Simulation summary

| compound | space group | system | measured | method | remark | result |
|---|---|---|---|---|---|---|
| 6H-CdI2 | P-3m1 | two-dimensional crystal, 4-layer stack | bulk CdI2 (phase not stated): band gap 3.48 eV | DFT (PBE) | - | computed band gap 2.19 eV |
| Ag3Sn (100) surface | Pmmn | 4.8 Å slab | - | DFT (PBEsol) | - | electron work function 4.44 eV |
| Ir4In5Ga3 | P-43m | Ge_Ga, site fraction 1/6 | - | vdW-DF-C09 | - | density of electronic states g(E) within roughly 0.4 eV on either side of the Fermi level 0.464 states/eV per atom |
| Ti2CN (11-20) surface | R-3m | 9.1 Å slab | - | DFT (PBE) | - | ⟨dNN⟩ 2.062 Å; film thickness measured between the outermost atomic centers 7.642 Å; shortest interatomic distance d_min 2.001 Å |
| Pb2SeTe (110) surface | Pmc2_1 | 6.3 Å slab | - | DFT (PBEsol) | - | electron affinity (EA) 3.55 eV |
| 2H-SiC | P63mc | (10-10) surface, 5.4 Å film, hydrogen-capped | bulk SiC (2H, P63mc): band gap 3.2 eV | DFT (LDA) | - | computed band gap 3.46 eV |
| Sn (0001) surface | P6_3/mmc | d_slab = 15.1 Å, hydrogen termination | - | DFT (PBEsol) | - | distance between the slab's top and bottom atomic planes, not counting H 12.14 Å; minimum pair distance r_min (H atoms omitted) 2.813 Å |
| C-type Sc2O3 | - | Sc_i^0, 40-atom simulation cell | - | HSEsol | doubtful | net spin magnetization integrated over the cell 1 Bohr magnetons |
| Ge3SnSi2N8 | R-3m | - | - | DFT (PBE) | doubtful | static k value 17.3 |
| Si3GeSn2 | Imm2 | - | - | PET-OMat-S (machine-learned potential) | - | GH 30.91 GPa; VRH Young's modulus 78.67 GPa |
| Ag3Pd | Pm-3m | - | - | DFT (r2SCAN) | doubtful: it includes the strain energy of another functional's geometry | mixing energy relative to Ag and Pd in the Fm-3m structure -69.68 meV atom⁻¹ |
| TaN | - | thin film exposing the (10-10) face, ca. 7 Å thick | - | DFT (LDA) | - | density of electronic states g(E) within roughly 0.2 eV on either side of the Fermi level 0.378 states/eV per atom |
| LaPd2Ge2 | I4/mmm | neutral Pd vacancy, 25-atom cell, from the pure elements | - | SevenNet-l3i5 (machine-learned potential) | - | defect formation energy 1.33 eV |
| FeCo3 (11-20) surface | P-6m2 | 7.4 Å slab | - | CHGNet 0.3.0 (machine-learned potential) | - | surface energy per unit area 1.68 J/m2 |
| Ga2AlP3 | Imm2 | (100) surface, 11.7 Å film | - | HSE06@PBE | - | electron affinity (EA) 3.98 eV |
| Al3Ga2P4Sb | Cm | - | - | PBE0@PBE | - | computed band gap 2.09 eV |